Simulation summary

Within HSE06@PBE, sphalerite-type CdTe (at 4 GPa) is found to have a calculated bandgap of 1.72 eV. Experimentally, CdTe (F-43m) at ambient pressure has a band gap of 1.5 eV (bulk).

In₂GaAs₂Sb in P3m1, No. 156 was studied in LDA, where its calculated bandgap equals 0.00 eV.

Within PBE, Sc₂VN₃ (scandium vanadium nitride) in P3̄m1, No. 164 (+3.6% uniaxial strain along [11-20], other dimensions held) is found to have a calculated bandgap of 0.00 eV.

KInHf₂O₆ (potassium indium hafnium oxide) in I4̄2m, No. 121 (at 4 GPa) was studied in PBE, where its calculated bandgap equals 1.68 eV.

Within PBEsol, intermetallic WCoPtNi in Pmmm, No. 47 (on the lattice of FeCoPtNi) is found to have a calculated bandgap of 0.00 eV.

Within LDA, BAl₅N₅As in P3m1, No. 156 is found to have a calculated bandgap of 0.00 eV.

Sb₂SSeTe in R3m, No. 160 (+1.5% biaxial strain in the (0001) plane) was studied in PBE0@PBE, where its calculated bandgap equals 0.98 eV.

Within r2SCAN+rVV10, intermetallic Sn₂Al in I4/mmm, No. 139 (-4.5% uniaxial strain along [110], other dimensions held) is found to have a calculated bandgap of 0.00 eV.

intermetallic Co₃Pd in Imm2, No. 44 was studied in LDA, where its calculated bandgap equals 0.00 eV.

BiF₅ (bismuth fluoride) in I4/m, No. 87 was studied in r2SCAN+D3(BJ), where its calculated bandgap equals 2.79 eV.

Y₃AlN₄ (yttrium aluminum nitride) in P3m1, No. 156 (on the lattice of In3AlN4) was studied in LDA, where its calculated bandgap equals 2.07 eV.

Within GW (G₀W₀@PBE), AlBN2 in R3m (+0.5% biaxial strain in the (0001) plane) is found to have a calculated bandgap of 4.64 eV.